the reaction Al(C2H5)3* + CuCl* → Al(C2H5)3Cl* + Cu* on Al/Cu-terminated θ-CuAl2(101) / RPBE//rev-vdW-DF2 (remark: this method puts whole depositions too far uphill) / ΔE_rxn (species adsorbed separately) -0.05 eV
MoSi2 (I4/mmm), F migration by the interstitial mechanism, in the fastest direction, within the (001) plane, under 1 bar of F2, as if the solution stayed dilute and no compound formed / r²SCAN+rVV10 + harmonic transition-state theory on rescaled r²SCAN geometries and vibrations (remark: not checked against measurements) / log₁₀ of the permeability Φ (atoms m⁻¹ s⁻¹) at 100 °C -20.7 / log₁₀ of the permeability Φ (atoms m⁻¹ s⁻¹) at 400 °C -3.3 / log₁₀ of the permeability Φ (atoms m⁻¹ s⁻¹) at 800 °C 4.8
perovskite (SrZrO3)_8 cell with Gd occupying 2 of the Sr positions and 1 more left vacant, minimum-energy configuration among those sampled, fully optimized, Pm symmetry, a ≤ b ≤ c in pseudocubic notation, monodomain, clamped-cell response at 0 K / LDA (remark: the same calculation in r2SCAN+rVV10 missed its lab check) / mean zero-frequency dielectric permittivity ε(0) 26.9 / static relative permittivity along the a axis 29.2 / static relative permittivity along the b axis 26.7 / total (ionic + electronic) dielectric constant in the c direction 24.8
a Si vacancy near the interface of pseudomorphic Si0.75Ge0.25 on Si(001), 3.4 Å into the Si from interface 1 / HSE06 (remark: one site in one model; one charge is only metastable; this method missed its lab check) / energy of the +2/+1 transition level relative to the valence-band edge of Si0.75Ge0.25 -0.16 eV
α-quartz GeO2 (P3121), Al on Ge's site next to Hf on Ge's site, charge 0, spin 1/2, about C1 symmetry, nucleus: Hf with 4 O at 1.91 to 2.03 Å, part of the defect, 2.03 Å from the atom with the most spin / HSE06 (remark: HSE06, which gave the structure, may spread the hole too far) / atomic spin population (Voronoi partitioning) -0.005 electrons / s-projected spin magnetization within the atom's PAW sphere -0.001 electrons / PAW-sphere p spin population of the atom 0.001 electrons / d-projected spin magnetization within the atom's PAW sphere -0.009 electrons
Al3O3N with an amorphous structure, reaction Al-O + HBr → Al-Br + H-O of one molecule with one Al-O bond, O bound to 3 Al is displaced from Al with 4 O and 1 N ligands, at a single representative 1.84 Å bond forming Al–O–Al angles of 95° and 122° / rev-vdW-DF2 on r²SCAN+rVV10 geometries (remark: barely checked against measurements; a learned potential made the glass; other bonds change too; probably about 0.2 eV too low, to judge by coupled cluster on molecules; the search is unsure in glasses with a metal; the attacked bond doesn't fully break) / reaction barrier measured from the free molecule and the empty glass 4.36 eV / energy barrier relative to the most stable pre-reaction complex at the bond 0.38 eV
gaseous In(C5Me5), name: (pentamethylcyclopentadienyl)indium / G0W0@ωB97X-D3(BJ)//ωB97X-D3(BJ) (remark: not checked against measurements) / BE of occupied level 2 (levels counted from the highest, degeneracies grouped) 8.4 eV / BE of occupied level 3 (levels counted from the highest, degeneracies grouped) 11.4 eV / BE of occupied level 4 (levels counted from the highest, degeneracies grouped) 12.3 eV / BE of occupied level 5 (levels counted from the highest, degeneracies grouped) 12.3 eV / BE of occupied level 6 (levels counted from the highest, degeneracies grouped) 13.2 eV / BE of occupied level 7 (levels counted from the highest, degeneracies grouped) 13.8 eV
otherwise H-terminated Si(110), band of the rock of SiH3 bonded to Si (mixed with the motion of the slab's own bonds; 2 modes per cell) at the reacting site after the step SiH3CH3(g) → SiH3* + CH3* (at two bonded surface atoms (bare Si and bare Si)), supercell cross-section 1.3 nm² / rev-vdW-DF2 (remark: not checked against measurements; the product may have lower forms) / surface-normal component of the infrared intensity per cell 1.0 km/mol
cubic Y2O3 (Ia-3), N on O's site next to interstitial H, charge -1, spin 1/2, about C1 symmetry, nucleus: Y with 5 O at 2.24 to 2.39 Å, 1 N at 2.43 Å and 1 H at 2.53 Å, with the most spin / r²SCAN on HSE06 geometries (remark: this charge is never the stable one) / atomic spin population (Voronoi partitioning) 0.155 electrons
bare AlN(10-10), ordered monolayer of the thiol C12H10S (R-SH → RS* + H*, R = biphenyl-4-yl, H* on a surface anion), 3.24 molecules per nm², 1 per cell / rev-vdW-DF2 (remark: this kind of calculation missed its lab check) / monolayer thickness (top atom of the uncoated surface to top atom of the molecules, excluding H) 7.9 angstrom
H2O adsorbed on Rh(211) precovered with 7.5 O per nm², 1.07 nm² cell / rev-vdW-DF2 (remark: this method missed its lab check on clean surfaces) / Ead (negative = bound) -0.57 eV / coverage-induced change in adsorption energy from the clean surface (positive if weaker) 0.08 eV
Sn-substituted GaN (P63mc, N-site dopant fraction 2.78%, dopant concentration 1.2×10²¹ cm⁻³), periodic charge-neutral doping, pristine r2SCAN lattice constants, SOC not included / HSE06 on r²SCAN geometries (remark: not checked against measurements) / calculated first moment of the lowest majority-spin in-gap impurity band above the VBM 1.15 eV / calculated bottom of the lowest-lying majority-spin impurity band within the bandgap, relative to the VBM 1.09 eV / calculated EIB,top − E_VBM for the lowest majority-spin in-gap impurity band 1.38 eV / occupation of the lowest in-gap majority-spin impurity band 100 % / percentage of the lowest majority-spin impurity band in the gap residing on Sn 37 % / weight on atoms neighboring Sn of the lowest majority-spin impurity band in the band gap 26 %